{"formula": "ordered MnCo2In1.5Ga1.5", "sg": "I4/mmm", "xc": "PBEsol", "mixing energy relative to MnCo2Ga3 and MnCo2In3 in the P4/mmm structure [meV/atom]": 64.34, "Poisson's ratio (Hill)": 0.328, "speed of sound (longitudinal, polycrystalline) [km s⁻¹]": 4.787, "aggregate shear-wave velocity VS [km s⁻¹]": 2.420, "Debye characteristic temperature from elastic data [K]": 338.5}
{"formula": "MnCo2InGa2", "sg": "I4/mmm", "xc": "PBEsol", "mixing energy relative to MnCo2Ga3 and MnCo2In3 in the P4/mmm structure [meV/atom]": 33.64, "Poisson's ratio (Hill)": 0.296, "speed of sound (longitudinal, polycrystalline) [km s⁻¹]": 5.120, "aggregate shear-wave velocity VS [km s⁻¹]": 2.755, "Debye characteristic temperature from elastic data [K]": 388.7}